DFT results

formula	case	method	remark	Hf 4f7/2 binding energy shift relative to the substrate peak [eV]
HfO$_2$ (amorphous, 6.7 surface OH per nm²)	surface Hf atom (bonded to 6 O, and to N of the adsorbate; 3.2 Å below the adsorbate-free surface's top heavy atom) beside intact adsorbed tBuNH2, adsorbed at an areal density of 0.84/nm²	HSE06 ΔSCF on r2SCAN+rVV10 geometries	its lab check passed, but had no case like this; one small patch, and a learned potential made the glass; less sure for a transition metal in a compound	0.22